Computed values

With DFT (r2SCAN), we obtain for a (001)-oriented surface of Mg5Cd2Ga (space group I4/mcm, no. 140) an E_surf of 0.65 J/m².

With DFT (r2SCAN), we obtain for a (10-11)-oriented surface of BiGeAsO6 (space group P312, no. 149) an E_surf of 0.87 J/m².

Calculations on a (100)-oriented surface of Cs2NiTe2 (space group Pbam, no. 55) (treated as non-magnetic) with r2SCAN+rVV10 yield an E_surf of 0.30 J/m².

Calculations on a (101)-oriented surface of PrFeOS2 (space group Pbcm, no. 57) with DFT (r2SCAN) yield an E_surf of 0.89 J/m².

Calculations on the (101) surface of Nb5TcNi2B6 (space group Cm) (no spin) with DFT (r2SCAN) yield an E_surf of 3.19 J/m².

Calculations on a (100)-oriented surface of KSn2Br5 (space group I4/mcm, no. 140) with r2SCAN+rVV10 yield an E_surf of 0.25 J/m².

With DFT (r2SCAN), we obtain for a (001)-oriented surface of MnP-type cobalt arsenide an E_surf of 1.12 J/m².

Calculations on a (0001)-oriented surface of Zr5IrSb3 (space group P63/mcm, no. 193) with DFT (r2SCAN) yield an E_surf of 1.36 J/m².

Calculations on the (12-31) surface of VMo2 (space group P-3m1) with DFT (r2SCAN) yield an E_surf of 3.23 J/m².

With DFT (r2SCAN), we obtain for a (101)-oriented surface of TaNb2B2 (space group P4/mbm, no. 127) an E_surf of 3.50 J/m².

Calculations on the (102) surface of Cs2TlSb3As4 (space group P212121) with r2SCAN+rVV10 yield an E_surf of 0.21 J/m².

With DFT (r2SCAN), we obtain for the (100) surface of Ca2ScTaO6 (space group P-1) (remark: may be polar) an E_surf of 1.46 J/m².

Calculations on a (101)-oriented surface of BaBiSe3 (space group P212121, no. 19) with DFT (r2SCAN) yield an E_surf of 0.40 J/m².

Calculations on a (021)-oriented surface of Pt3Ge2Te (space group Pnma, no. 62) with r2SCAN+rVV10 (remark: perhaps lowered by a distortion) yield an E_surf of 0.95 J/m².

With DFT (r2SCAN), we obtain for a (10-11)-oriented surface of CaMg3(CO3)4 (space group R32, no. 155) an E_surf of 0.60 J/m².

Calculations on the (20-1) surface of Sr2CaGe2N2 (space group P21/m) with DFT (r2SCAN) yield an E_surf of 0.76 J/m².